{"compound": "PdPt2P6", "space_group": "P21/c", "method": "GLLB-SC", "calculated excess of the least direct gap over the band gap in GLLB-SC [eV]": 0.17}
{"compound": "NaCaWReO₈", "space_group": "#82", "method": "GLLB-SC", "calculated excess of the least direct gap over the band gap in GLLB-SC [eV]": 0.03}
{"compound": "LiYZnAs2", "space_group": "P3m1", "method": "GLLB-SC", "calculated excess of the least direct gap over the band gap in GLLB-SC [eV]": 0.25}